DFT-r2SCAN run on Lu2Mg7 (R3m) finished: formation energy from the elements = 0.00 eV atom⁻¹
DFT-r2SCAN run on B19 WIr finished: bulk modulus B = 359 GPa
DFT-r2SCAN run on hexagonal ordered Fe3Ge0.5Si0.5 (#187) finished: magnetic moment = 1.85 Bohr magnetons per atom
DFT-r2SCAN run on Ta5Re2Pt2 (I4/mmm), (001) surface finished: surface energy γ = 2.11 J/m²